Simulation summary

* low-cristobalite SiO<sub>2</sub>(101) with 4.9 single silanol groups per square nanometre, reaction O-Mn(iPr-amd)* + H2O + H2O → O-Mn(OH)* + HiPr-amd + H2O (co-reactant's ligand exchange; following O-H* + Mn(iPr-amd)2 → O-Mn(iPr-amd)* + HiPr-amd; the grafted Mn is bonded to one O and one OH of the surface; iPr-amd = N,N'-diisopropylacetamidinato), A = 1.63 nm² per surface cell: HSE06-D3(BJ)//r2SCAN+rVV10 (remark: r2SCAN+rVV10 missed its lab check on barriers; a barrierless path may exist; a lower path may exist) E<sub>a</sub> (relative to the adsorbed state) 0.53 eV, relative energy of the transition state (zero = separated reactants) -0.72 eV, reverse barrier from the adsorbed products 0.65 eV, overall activation energy, largest rise from any state to a later one, with desorption included 2.14 eV
* Ge(100)-(2×1), with one H on each dimer atom, etch step (*Ge)2(*GeH)Ge• + HCl(g) → (*Ge)2(*GeH)GeCl + H(g) (the dangling bond taking Cl from HCl), 1.28 nm² cell: RPBE//r2SCAN+rVV10 (remark: r2SCAN+rVV10 missed its lab check on barriers; semilocal DFT tends to lower or remove radicals' barriers) forward barrier from the adsorbed state 1.06 eV, transition state energy E<sub>TS</sub> referenced to the free reactants 1.17 eV, reverse barrier from the adsorbed products 0.04 eV, overall activation energy (maximum energy rise from any state to any later state, desorption included) 1.17 eV